First-principles data

crystal  space group  system  functional  ω at 50% κph accumulation [cm^-1]  ω at 90% κph accumulation [cm^-1]
Gd2Hf2O7  C2/m  at 600 K  r2SCAN  45  247
thenardite-type Cd2SiO4  -  T = 300 K  r2SCAN  50  164
Lu5Y3O12  I212121  T = 300 K  r2SCAN  51  93
SrMnGe2O6  C2/c  T = 300 K  r²SCAN+U  55  187